Calculated properties

α-Ti4Bi2O11
functional: G0W0@r2SCAN
calculated G0W0 band gap: 3.83 eV
observed: optical gap 3.24 eV (monoclinic, powder, UV-Vis diffuse reflectance)

CuCa2Si3 in P6/mmm, no. 191
functional: r2SCAN
total magnetic moment per atom: 0.00 μB/atom

InSi54As18 in P-3m1, no. 164
functional: r2SCAN
E_f: -0.02 eV atom⁻¹

HfMo6S14Cl12 in C2/m
functional: r2SCAN+D4
atomic volume: 23.9 Å³ per atom

AgScC2O6 in R-3, no. 148, (0001)-oriented surface, same orientation, cut at a different position
functional: r2SCAN+rVV10
remark: may be polar
E_surf: 1.04 J m⁻²

In2PbS4 in Pnma, no. 62, (100)-oriented surface
functional: r2SCAN+rVV10
E_surf: 0.57 J m⁻²

Mo6CsS12 in P-1, no. 2
functional: r2SCAN
E_f: -0.93 eV atom⁻¹

Sn2BeMgP4 in I-4, no. 82, (001)-oriented surface
functional: r2SCAN
remark: may be polar
E_surf: 0.96 J m⁻²